| formula | symmetry | case | theory | remark | result |
|---|---|---|---|---|---|
| antipolar orthorhombic (Pbca) ZrO2 with Pb on 9.38% of the cation sites and compensating vacancies on 4.69% of the O sites | - | stress-free, one quasi-random Zr29Pb3O61 cell | LDA | not checked against measurements | ΔE vs. Pca2_1 -9.6 meV per formula unit |
| cubic CaF2 | - | V(Ca) center, charge -2, atom: Ca with 8 F at 2.25 to 2.40 Å, 3.8 Å from the defect | r2SCAN ΔSCF | such values missed their lab check, which had only other elements | ΔEB(Ca 2p) relative to the perfect crystal -1.08 eV; initial-state component of the calcium 2p XPS chemical shift, referenced to the defect-free host -1.07 eV; final-state contribution to the Ca 2p core-level shift relative to the perfect crystal -0.01 eV |
| an extra In atom in amorphous SiOCN with 11% H | - | Fermi level at mid-gap | HSE06 on r2SCAN geometries | not checked against measurements; the glass is a bond-switching model | lowest-energy charge state 1 e |
| antipolar orthorhombic (Pbca) HfO2 with Zr on 75% of the cation sites, with the dopants filling adjacent cation planes in turn, normal to the polar phase's a axis | - | stress-free, Zr24Hf8O64 cell | HSE06 on r2SCAN+rVV10 geometries | - | calculated electronic band gap (counting any defect levels) 5.5 eV |
| gas-phase dissociative electron attachment e⁻ + AlCl(NMe2) → AlCl + NMe2⁻ | - | - | PBE0-D3(BJ)//ωB97X-D3(BJ) | not checked against measurements | thermodynamic threshold energy at 0 K 1.52 eV |
| InGaZnO4 | P2/m | Hg on Ga's site, Ga and Zn ordered in rows, charge 0, spin 1/2, about Cs symmetry, nucleus: O with 2 Zn at 1.94 Å, 1 Ga at 2.02 Å and 1 Hg at 2.20 Å, 2.72 Å from the atom with the most spin | HSE | - | a_iso(¹⁷O) -19.2 MHz; ¹⁷O anisotropic hfi parameter (A∥ − a)/2 -22.7 MHz; oxygen-17 quadrupole coupling constant (QCC) -2.98 MHz; asymmetry of the EFG tensor 0.00; atomic spin population (Voronoi partitioning) 0.130 electrons; site-projected net spin of s character (PAW sphere) 0.003 electrons |
| gaseous BMe2I | - | - | PBE0-D3(BJ) | - | B-C bond length (central atom to ligand) 1.553 Å; B-I bond length (central atom to ligand) 2.156 Å; IAO net atomic charge on the central boron atom 0.22 e; q_Bader(B), central atom 1.71 e |
| Mo2N | I41/amd | Ru(N) center | PBEsol on r2SCAN geometries | not checked against measurements; the host's order may not be its lowest; the perfect host can distort, which makes this less sure | solution energy of Ru relative to bulk Ru and N2 6.64 eV |
| WN | Pm-3m | interstitial Co | optB86b-vdW on r2SCAN geometries | not checked against measurements | dissolution energy of Co, referenced to bulk Co 0.96 eV |
| dissociation of adsorbed CH3N into CH2N* and H* on Si-terminated C54 TiSi2(111) | - | - | harmonic transition-state theory on r2SCAN+rVV10//rev-vdW-DF2 | the same calculation in rev-vdW-DF2 missed its lab check on barriers | base-10 logarithm of the forward reaction rate constant in s⁻¹ at 200 °C 1.5; base-10 logarithm of the forward reaction rate constant in s⁻¹ at 300 °C 3.4; base-10 logarithm of the forward reaction rate constant in s⁻¹ at 400 °C 4.8; log10(k_rev/s⁻¹) at 300 °C, per site at unit coverages 8.7 |
| gas-phase reaction BCl2(O2CH) → BCl2 + O2CH | - | - | a collision-limit estimate on PBE0-D3(BJ) | not checked against measurements | maximum possible log10 k∞ at 200 °C, k∞ in s⁻¹ -38.0; maximum possible log10 k∞ at 300 °C, k∞ in s⁻¹ -28.1; maximum possible log10 k∞ at 400 °C, k∞ in s⁻¹ -21.1 |
| reaction 1/2 [NiCl2]2(g) + 1/2 SiH2Cl2(g) → Ni(s) + 1/2 SiCl4(g) + HCl(g) | - | - | optB88-vdW//rev-vdW-DF2 | this method missed its lab check, putting depositions too far uphill | electronic energy change of the reaction, ΔE -1.55 eV; ΔG at 200 °C with each gas at 1 bar -1.62 eV; ΔG at 300 °C with each gas at 1 bar -1.63 eV; ΔG at 400 °C with each gas at 1 bar -1.65 eV |
| aqueous conversion of [Ce(SO4)(OH)(H2O)6] (dodecahedral, doublet, ligand bound by 1 sulfuryl O) to [Ce(SO4)(OH)(H2O)4] (pentagonal bipyramidal, doublet, ligand bound by 2 sulfuryl O) | - | balanced by liquid water; ligand, in any protonation state: sulfate | LC-ωPBE-D3(BJ)/SMD//B3LYP-D4 with no outer waters | not checked against measurements | standard Gibbs energy change at 25 °C -9.2 kJ/mol |
| dissociation of adsorbed CH3CHCH into CH3CCH* and H* on Si-terminated t-MoSi2(112) (tetragonal) | - | - | harmonic transition-state theory on optB88-vdW//rev-vdW-DF2 | the same calculation in rev-vdW-DF2 missed its lab check on barriers; the surface itself rearranges; the saddle is mainly another motion than the bond's breaking | base-10 logarithm of the forward reaction rate constant in s⁻¹ at 200 °C -4.3; base-10 logarithm of the forward reaction rate constant in s⁻¹ at 300 °C -1.7; base-10 logarithm of the forward reaction rate constant in s⁻¹ at 400 °C 0.2; log10(k_rev/s⁻¹) at 300 °C, per site at unit coverages -0.7 |
| amorphous phase of In-Ga-Zn-O with 5:1:3 cation stoichiometry | - | O atom (bonded to 2 In and 2 Zn; 3.77 Å from the defect) at an O vacancy holding one H (charge +1; as H on metal; the missing O was bonded to 1 Ga and 2 Zn; nearest metals Ga at 1.9 Å, Zn at 2.0 Å, Zn at 2.3 Å, In at 3.0 Å and Ga at 3.4 Å) | r²SCAN | such values missed their lab check; a learned potential made the glass | C_Q(¹⁷O) -3.32 MHz; asymmetry ηQ of the quadrupole coupling tensor 0.89 |
| reaction SF4Cl(g) + e⁻ → SF4⁺(g) + Cl(g) + 2e⁻ | - | - | CCSD(T)//ωB97X-D3(BJ) | not checked against measurements | thermodynamic threshold energy at 0 K 11.89 eV |
| a 3-atom Ir cluster on bare GaN(10-10) | - | lowest form found, unreacted with the surface | rev-vdW-DF2 | the same calculation in r2SCAN+rVV10 missed its lab check | energy gain per atom on clustering of isolated adatoms (positive if clustering is favourable) 1.45 eV; ΔE for detaching one adatom to infinite separation on the surface 2.18 eV; ΔE per atom relative to bulk metal 2.30 eV; binding energy per atom relative to free atoms (positive = bound) 5.41 eV |
| monoclinic HfO2 | P21/c | threefold O site | r²SCAN | - | on-site force constant of O along the softest direction 5.1 eV/Å²; on-site force constant of O along the intermediate principal axis 15.2 eV/Å²; maximum principal value of the onsite force-constant tensor Φii of the oxygen atom 26.8 eV/Å² |
| amorphous Al2O3 surface bearing 7.2 OH groups per nm² | - | reaction O-[C4H12NSi]* + WF6 → O-WF5* + [C4H12NSi]F at a full inhibitor layer of bis(dimethylamino)dimethylsilane (bound by SiMe2(NMe2)2 + H* → SiC4H12N* + C2H7N; 1.8 per nm²), 1.11 nm² cell | rev-vdW-DF2//r2SCAN+rVV10 | not checked against measurements; an unconfirmed saddle; one patch of a glass that a learned potential made; the slab has a lower form | apparent barrier (transition state vs. separated reactants) 1.07 eV; transition-state energy relative to the adsorbed state 1.37 eV |
| Zn3N2 | Ia-3 | - | r2SCAN+rVV10//rev-vdW-DF2 | not checked against measurements | Gibbs free energy of formation at 200 °C from solid Zn and N2 gas at 1 bar (harmonic approximation) 0.108 eV per atom; Gibbs free energy of formation at 300 °C from solid Zn and N2 gas at 1 bar (harmonic approximation) 0.145 eV per atom; Gibbs free energy of formation at 400 °C from solid Zn and N2 gas at 1 bar (harmonic approximation) 0.182 eV per atom |
| the reaction O2* → 2 O* on Ir(111) precovered with 1.9 (MeCp) per nm² | - | 1.61 nm² cell | rev-vdW-DF2 | this method missed its lab check on clean surfaces' barriers | forward activation barrier from the adsorbed reactant 0.08 eV; reverse barrier height, Eb,rev, from products at infinite separation on the surface 2.38 eV |
| amorphous Si3N4 with 4.3 NH2 and 4.3 NH per nm² | - | reaction [C5H7O2]* + Mo(NtBu)2(NMe2)2 → NMe2* + [C5H7O2]Mo(NtBu)2(NMe2) (Mo(NtBu)2(NMe2)2 = bis(tert-butylimido)bis(dimethylamido)molybdenum) at a full inhibitor layer of acetylacetone (enol) (bound by Hacac + NH2* → C5H7O2* + NH3; 3.4 per nm²), less one molecule per cell,, 1.16 nm² cell, gas at 10 Pa | transition-state theory on optB88-vdW//r2SCAN+rVV10 | not checked against measurements; crowded by its periodic images; from a constrained structure, not a true saddle; its edge-sharing tetrahedra may be unusually reactive; one patch of a glass that a learned potential made; the final products' energy is unknown; the slab has a lower form; with estimated vibrations | log10 of the net turnover frequency in s⁻¹ at 150 °C, neglecting competing reactions -44.6; log10 of the net turnover frequency in s⁻¹ at 250 °C, neglecting competing reactions -37.1; log10 of the net turnover frequency in s⁻¹ at 350 °C, neglecting competing reactions -31.9 |
| surface decomposition of CH3CHCH2* to CH3CHCH* + H* on the Si termination of Mo3Si(110) | - | - | RPBE//rev-vdW-DF2 | not checked against measurements | surface reaction energy ΔE, each adsorbate in its own cell 0.18 eV |
| wurtzite ZnO with Al on 8.33% of the cation sites and compensating vacancies on 4.17% of the cation sites | - | stress-free, one quasi-random Zn42Al4O48 cell | HSE | not checked against measurements | a 3.239 Å; lattice parameter c 5.178 Å |
| amorphous gallium-zinc oxide (1:1 Ga:Zn) | - | H atom (of a hydroxyl; nearest O at 0.972 and 2.28 Å; its O has Ga at 1.87 Å (which has 4 O), Ga at 2.06 Å (5 O)) at interstitial H (charge +1; as a hydroxyl; nearest metals Ga at 2.4 Å, Ga at 2.4 Å, Ga at 2.9 Å, Ga at 3.1 Å and Ga at 3.7 Å) | r²SCAN | such values missed their lab check, which had only other elements; a learned potential made the glass | C_Q (e²qQ/h) of ²H 0.278 MHz; asymmetry ηQ of the quadrupole coupling tensor 0.10 |
| gaseous BCl(OEt)⁻ | - | singlet, in loosely held pieces, anion of: chloro(ethoxo)boron | ωB97X-D3(BJ) | - | B–Cl distance 5.913 Å; B–O distance 1.262 Å |
| 3C-SiC | - | Rh(Si) center, charge +1, no free-carrier scattering | r2SCAN + T-matrix and Boltzmann transport | this method missed its lab check on dopants that give free carriers; the defect's scattering is probably a little low; may not be converged in the phonon mesh; rough, as it's largely extrapolated to long waves | κ_lat(300 K) at a defect concentration of 1×10²¹ cm⁻³ 78.0 W/m·K |
| MoCl5 on NH-precovered Mo(110) (5.3 NH/nm²) | - | 1.12 nm² cell | optB88-vdW//rev-vdW-DF2 | the same calculation in rev-vdW-DF2 missed its lab check on clean surfaces; the layer rearranges into a higher form than its reference, and a lower one may exist; an adsorbed state may be short-lived; it may split as it lands | adsorption energy E_ads (negative = bound) -5.87 eV; shift in adsorption energy vs. the clean surface (positive if weaker) 0.31 eV |
| [MnCl(H2O)5]⁺ + Cl⁻ ⇌ [MnCl2(H2O)4] + H2O in water | - | - | r2SCAN-D4/SMD//B3LYP-D4 with no outer waters | the same calculation in ωB97M-V/SMD missed its lab check; the method's mean absolute error on like measurements is 8.8 log units | decadic logarithm of the complexation constant at 25 °C 6.4 |
| wurtzite GaN with B on 8.33% of the cation sites | - | (0001) film at -3% biaxial strain, one quasi-random Ga44B4N48 cell | LDA | not checked against measurements | ε11^S (static, ⊥ c) 9.10; static k value along c at fixed strain 10.73 |
| MgCu2-type Al2Sr | - | r2SCAN structure | HSE | - | ρλ at constant λ 13.1 ×10⁻¹⁶ Ω m² |
| reaction Si(O)H(OH)(g) + e⁻ → SiH(OH)⁻(g) + O(g) | - | - | PBE0-D3(BJ)//ωB97X-D3(BJ) | not checked against measurements | thermodynamic threshold energy at 0 K 5.71 eV |